Calculated properties

crystal & space group & functional & real part of the dielectric constant at a wavelength of 633 nm & imaginary part of the dielectric function at 633 nm \\
\hline
Ca3Ni6Sb4As2 & Immm & r²SCAN & 0.33 & 14 \\
Zr2Ti3Ir & P63/mmc & r²SCAN & -8.1 & 21 \\
Ca2Rh2Ge & C2/c & r²SCAN & 1.4 & 18 \\
La3Ni2Pt2Ge4 & Immm & r²SCAN & 1.9 & 11 \\
TiCuAl2 & P4/mmm & r²SCAN & 4.1 & 26 \\
Ba6O3NF2 & C2/m & r²SCAN & 2.8 & 0.82 \\
As & Im-3m & r²SCAN & -44 & 38 \\
CuNiRhS4 & Imma & r²SCAN & 9.0 & 12 \\
Sr2NiReO6 & I4/m & r²SCAN+U & 5.4 & 0.03 \\
Pd8Zn2Se & P4/mmm & r²SCAN & -10 & 21 \\
Pt3Zn & C2/m & r²SCAN & -11 & 20 \\
Ca2CuZn3Al4 & P-4m2 & r²SCAN & -2.1 & 15 \\
Sc2Rh2GaAl3 & Cm & r²SCAN & -3.5 & 15 \\
V3W4Cr & P4/mmm & r²SCAN & 1.8 & 26 \\
PtBi2Te & Pnma & r²SCAN+rVV10 & -5.4 & 32 \\
AgCu2SbSe4 & I-42m & r²SCAN & 7.8 & 6.3 \\